DFT results

| compound | symmetry | method | result |
|---|---|---|---|
| Co₃ZrB₂ | P6/mmm | r²SCAN | ⟨V_Bader⟩(Zr) 12.4 Å³; ⟨V_Bader⟩(Co) 10.8 Å³; ⟨V_Bader⟩(B) 8.0 Å³ |
| Ca2Rh2Al3 | C2/m | r²SCAN | ⟨V_Bader⟩(Ca) 14.5 Å³; ⟨V_Bader⟩(Rh) 34.3 Å³; ⟨V_Bader⟩(Al) 13.8 Å³ |
| TaCs₂I₄Cl₂ | C2/m | r2SCAN+rVV10 | ⟨V_Bader⟩(Cs) 38.4 Å³; ⟨V_Bader⟩(Ta) 14.5 Å³; ⟨V_Bader⟩(I) 48.1 Å³; ⟨V_Bader⟩(Cl) 32.1 Å³ |
| C₁₅H₁₈N₂O₃ | P2₁ | r2SCAN+rVV10 | ⟨V_Bader⟩(C) 9.3 Å³; ⟨V_Bader⟩(H) 6.1 Å³; ⟨V_Bader⟩(O) 17.6 Å³; ⟨V_Bader⟩(N) 13.5 Å³ |
| Zn₂Sr₃Si₄ | C2/m | r²SCAN | ⟨V_Bader⟩(Sr) 19.7 Å³; ⟨V_Bader⟩(Zn) 20.6 Å³; ⟨V_Bader⟩(Si) 27.5 Å³ |
| Mg3NiIn3Ge2 | P-62m | r²SCAN | ⟨V_Bader⟩(Mg) 7.0 Å³; ⟨V_Bader⟩(Ni) 20.7 Å³; ⟨V_Bader⟩(In) 23.6 Å³; ⟨V_Bader⟩(Ge) 32.5 Å³ |
| C₆H₆AgClO₄ | Cmcm | r2SCAN+rVV10 | ⟨V_Bader⟩(Ag) 19.3 Å³; ⟨V_Bader⟩(H) 5.5 Å³; ⟨V_Bader⟩(C) 9.8 Å³; ⟨V_Bader⟩(O) 15.0 Å³; ⟨V_Bader⟩(Cl) 5.6 Å³ |
| CdTe | Pbca | r2SCAN+rVV10 | ⟨V_Bader⟩(Cd) 24.6 Å³; ⟨V_Bader⟩(Te) 45.2 Å³ |